## GdAu$_{3}$O$_{6}$ (space group P6$_{3}$mc, no. 186)
HSE06, on the structure from r²SCAN results
electronic permittivity in HSE06: 5.33

## NaAl(CN2)2 (space group Pnma)
HSE06, on the structure from r²SCAN+rVV10 results
electronic permittivity in HSE06: 2.74

## Sr2B6O11 (space group P-1)
HSE06, on the structure from r²SCAN+rVV10 results
electronic permittivity in HSE06: 2.40

## InMo$_{3}$Re$_{3}$Se$_{8}$ (space group R3, no. 146)
HSE06, on the structure from r²SCAN+rVV10 results
electronic permittivity in HSE06: 13.61

## AlGeF$_{5}$ (space group P2$_{1}$2$_{1}$2$_{1}$, no. 19)
HSE06, on the structure from r²SCAN results
electronic permittivity in HSE06: 2.32

## CaZrO3 (space group R-3)
HSE06, on the structure from r²SCAN results
electronic permittivity in HSE06: 3.62

## La$_{2}$Ti$_{4}$O$_{11}$ (space group P6$_{3}$, no. 173)
HSE06, on the structure from r²SCAN results
electronic permittivity in HSE06: 5.38

## lead(IV) sulfide (space group C2/c, no. 15)
HSE06, on the structure from r²SCAN+rVV10 results
electronic permittivity in HSE06: 8.74

## Li$_{3}$Zr$_{4}$Pt$_{4}$In$_{3}$Sn (space group R3m, no. 160)
HSE06, on the structure from r²SCAN+rVV10 results
electronic permittivity in HSE06: 15.96